According to r²SCAN-D4/SMD//B3LYP-D4, Si-Cl bond scission (SiO2 with Cl residue, cluster model: Si(OSiH3)3-Cl, etchant: OH⁻, solvent: water) (with 3 extra water molecules treated explicitly, 1 mol L⁻¹ etchant, direct pathway involving no adduct) (remark: this method missed its lab check; the change with temperature is unreliable) has a log10 of the pseudo-first-order Eyring rate constant per bond in s⁻¹ at 80 °C and 1 mol/L etchant of 4.4.

According to ωB97M-V/C-PCM//B3LYP-D4, the aqueous cleavage of the Si-Si bond of SiH3-SiH3 (a cluster model of silicon) by acid hydrolysis with H3O⁺ (with 3 extra water molecules treated explicitly, 1 mol L⁻¹ etchant, direct pathway involving no adduct) (remark: this method missed its lab check; the change with temperature is unreliable; probably too high, as the hydronium must stay beside the bond) has a log10 of the pseudo-first-order Eyring rate constant per bond in s⁻¹ at 80 °C and 1 mol/L etchant of -14.8 and a log10 of the pseudo-first-order Eyring rate constant per bond in s⁻¹ at 160 °C and 1 mol/L etchant of -11.3.

At the DLPNO-CCSD(T)/CBS//B3LYP-D4 plus ωB97M-V/SMD solvation level, the aqueous-phase scission of the Si-C linkage by F⁻ in the Si(OSiH3)3-CH3 cluster representing a low-κ organosilicate dielectric (with 3 extra explicit water molecules and 1 M etchant, via an associative route) (remark: this method missed its lab check; the change with temperature is unreliable; B3LYP-D4 and ωB97M-V disagree, so the saddle may be misplaced) shows a log10 of the pseudo-first-order Eyring rate constant per bond in s⁻¹ at 80 °C and 1 mol/L etchant of -19.1.

At the LC-ωPBE-D3(BJ)/SMD//B3LYP-D4 level, the aqueous cleavage of the Si-O bond of Si(CH2Cl)(OH)2-OSiH3 (a cluster model of a low-k film or a silane's monolayer) by HF (with 3 extra explicit water molecules and 1 M etchant, via an associative route) (remark: this method missed its lab check; the change with temperature is unreliable) shows a log10 of the pseudo-first-order Eyring rate constant per bond in s⁻¹ at 80 °C and 1 mol/L etchant of 2.9.